First-principles data

Pm3̄m BaMoO₃ (111)/P4/mbm Nb₃Si₂ (111) stack, lattice match 2 by r²SCAN+rVV10 -> separation work 2.95 J/m², minimum distance across the interface d_min 2.03 Å, contact potential across the interface -0.0684 eV
WSTe on PtTeS by r²SCAN+rVV10 with HSE06 band edges (remark: unreliable, as it has next to no gap) -> conduction band offset of WSTe with respect to PtTeS 1.30 eV
P4/mmm TlAlF₄ (001)/Fm3̄m SrO (100) stack by r²SCAN+rVV10 -> separation work 0.418 J/m², minimum distance across the interface d_min 2.54 Å, interfacial dipole 0.344 eV
P4/nmm BaZrN₂ (001)/P4₂/nmc ZrO₂ (001) stack by r²SCAN+rVV10 -> separation work 0.561 J/m², minimum distance across the interface d_min 2.81 Å, interfacial dipole -1.86 eV
P3m1 CuScS₂ (112̄0)/P6₃/mmc WSe₂ (0001) stack by r²SCAN+rVV10 -> separation work 0.378 J/m², minimum distance across the interface d_min 3.16 Å, interfacial dipole 0.282 eV
Pnma Ca₂GeO₄ (100)/Fm3̄m Rb₂SnCl₆ (110) stack by r²SCAN+rVV10 -> separation work 0.525 J/m², minimum distance across the interface d_min 2.90 Å, interfacial dipole -1.25 eV
I4₁/amd Sn (100)/F4̄3m AlSb (110) stack by r²SCAN+rVV10 (remark: this method failed a lab check: work of separation) -> separation work 0.735 J/m²
Hf₄C₃N (space group No. 166) by r2SCAN meta-GGA -> mass density 12.89 g/cc, energy above the convex hull of competing phases 8 meV per atom, cohesive energy 7.98 eV/atom, density of states at the Fermi level 0.14 per eV per atom
R-3m HgIn(01-12) on R-3c MgCO3(10-14) by r²SCAN+rVV10 (remark: this method failed a lab check: work of separation) -> separation work 0.404 J/m²
ML WSi₂N₄ contacted by NbS₂ by r²SCAN+rVV10 with HSE06 band edges (remark: this method failed a lab check: a barrier's change between two contacts, against spectra) -> Φ_Bn 2.38 eV, Φ_Bp 0.317 eV
Pbcn W₂C (101)/R3̄m Pt₃Te₄ (0001) stack by r²SCAN+rVV10 -> separation work 2.21 J/m², minimum distance across the interface d_min 2.64 Å, contact potential across the interface -0.498 eV
R3̄m Bi (011̄5)/Pnma LaAsTe (101) stack by r²SCAN+rVV10 (remark: this method failed a lab check: work of separation) -> separation work 0.393 J/m²
Pm3̄m CoAl (110)/Pm3̄m CoGa (110) stack by r²SCAN+rVV10 -> separation work 4.63 J/m², minimum distance across the interface d_min 2.43 Å, contact potential across the interface -0.0229 eV
I4/mmm Ba2HfS4(110) on I-42d CuInS2(101) by r²SCAN+rVV10 -> separation work 0.770 J/m², minimum distance across the interface d_min 2.48 Å, interfacial dipole -0.368 eV
bilayer with SnS₂ on top of PtTe₂ by r²SCAN+rVV10 with HSE06 band edges (remark: unreliable, as it has next to no gap) -> conduction band offset of SnS₂ with respect to PtTe₂ -0.883 eV
P6₃/mmc Mg (101̄0)/I4/mcm V₅Si₃ (101) stack by r²SCAN+rVV10 -> separation work 2.33 J/m², minimum distance across the interface d_min 2.58 Å, contact potential across the interface -0.694 eV
Fm3̄m Rh (100)/Pnma NiSi (001) stack by r²SCAN+rVV10 -> separation work 5.07 J/m², minimum distance across the interface d_min 2.24 Å, contact potential across the interface 0.559 eV
Fm3̄m Al (111)/Pnma YCrO₃ (001) stack by r²SCAN+rVV10 -> minimum distance across the interface d_min 1.80 Å, interfacial dipole 0.763 eV
Fm3̄m Pt (110) contact to R3̄m NaErS₂ (0001), lattice match 3 by r²SCAN+rVV10 with HSE06 band edges (remark: this method failed a lab check: a barrier's change between two metals on one substrate; 4f levels left out) -> Φ_Bn 1.30 eV, Φ_Bp 1.84 eV
P4̄2₁m BaS₃ (100)/P2₁/m V₂O₅ (001) interface by r²SCAN+rVV10 with HSE06 band edges -> valence band offset of BaS₃ with respect to V₂O₅ 1.65 eV, conduction band offset of BaS₃ with respect to V₂O₅ 1.27 eV
P63/mmc Mg(0001) on P42/mnm TaO2(100) by r²SCAN+rVV10 -> separation work 1.12 J/m², minimum distance across the interface d_min 1.98 Å, contact potential across the interface -0.784 eV
Y₅Ti₃N₈ (space group No. 166) by r2SCAN meta-GGA -> B_0 204 GPa
(001)-oriented ordered Bi₂Se₁.₅S₁.₅ surface (space group No. 26) by r²SCAN+D4 -> specific surface energy 0.25 J/m²
Pbcn CaNb2O6(110) on Fddd RuAl2(101) by r²SCAN+rVV10 -> separation work 1.47 J/m², minimum distance across the interface d_min 1.83 Å, interfacial dipole -0.874 eV